interfacial diffusion of H at the Ir(111)/α-quartz SiO2(0001) coincidence interface with O termination, matched at 13:4 surface cells, rotated by 13.9°, SiO2 strained by -0.4% and -0.4% by r2SCAN meta-GGA (remark: this method missed its lab check; an idealized interface) → Ea along [-101], with any defect formation energy included 0.77 eV, Ea along [1-21], with any defect formation energy included 0.77 eV, activation energy difference relative to bulk diffusion, along the easiest direction 0.47 eV, Ea,gb(min) − Ea,bulk + ΔE_seg -1.90 eV
migration of Cu atoms through the bulk aluminum lattice by r2SCAN meta-GGA (remark: this method missed its lab check) → Qd, including any defect formation 1.39 eV
S diffusion along the Σ11 (113)[1-10] symmetric tilt grain boundary in fcc Ir by DFT (PBEsol) (remark: the same calculation in r2SCAN missed its lab check) → Ea along [1-10], with any defect formation energy included 2.77 eV, Ea along [33-2], with any defect formation energy included 3.37 eV, activation energy difference relative to bulk diffusion, along the easiest direction -0.25 eV, Ea,gb(min) − Ea,bulk + ΔE_seg -1.13 eV
Mn diffusion along the coincidence interface of Cu(111) with two sheets of graphene, matched at 12:13 surface cells, rotated by 16.1°, graphene strained by -1.5% and -1.5% by r2SCAN+rVV10 (remark: the same calculation in r2SCAN missed its lab check; an idealized interface) → Ea along [-101], with any defect formation energy included 1.23 eV, Ea along [1-21], with any defect formation energy included 1.23 eV, activation energy difference relative to bulk diffusion, along the easiest direction -0.79 eV, Ea,gb(min) − Ea,bulk + ΔE_seg -0.86 eV
Mo diffusion along the Rh(111)/Ti-terminated TiN(111) coincidence interface, matched at 16:13 surface cells, rotated by 13.9°, TiN strained by -0.4% and -0.4% by RPBE (remark: the same calculation in r2SCAN missed its lab check; an idealized interface; metastable, as the host can rebuild around the defect) → Ea along [-101], with any defect formation energy included 3.35 eV, Ea along [1-21], with any defect formation energy included 3.35 eV, activation energy difference relative to bulk diffusion, along the easiest direction -0.33 eV, Ea,gb(min) − Ea,bulk + ΔE_seg -0.15 eV
diffusion of Zn along the Rh(111)–α-Al2O3(0001) coincidence boundary, Al2O3 being Al-terminated, matched at 3:1 surface cells, rotated by 30°, Al2O3 strained by -2.2% and -2.2% by DFT (PBEsol) (remark: the same calculation in r2SCAN missed its lab check; an idealized interface; the cell's two interfaces act on each other across the thin layer) → Ea along [-101], with any defect formation energy included 2.23 eV, Ea along [1-21], with any defect formation energy included 2.23 eV, activation energy difference relative to bulk diffusion, along the easiest direction -1.59 eV, Ea,gb(min) − Ea,bulk + ΔE_seg -1.84 eV
Ti diffusion in bulk Ru by RPBE (remark: the same calculation in r2SCAN missed its lab check) → Qd, including any defect formation 4.73 eV
migration of O atoms through the bulk molybdenum lattice by RPBE (remark: the same calculation in r2SCAN missed its lab check; the path in the bulk is nearly flat, and its top is unsure) → Qd, including any defect formation 0.10 eV
W diffusion along the coincidence interface of Ir(111) with Si-terminated 3C-SiC(111), matched at 4:3 surface cells, rotated by 30°, SiC strained by 1.9% and 1.9% by r2SCAN meta-GGA (remark: this method missed its lab check; an idealized interface) → Ea along [-101], with any defect formation energy included 4.38 eV, Ea along [1-21], with any defect formation energy included 4.38 eV, activation energy difference relative to bulk diffusion, along the easiest direction -0.48 eV, Ea,gb(min) − Ea,bulk + ΔE_seg -0.54 eV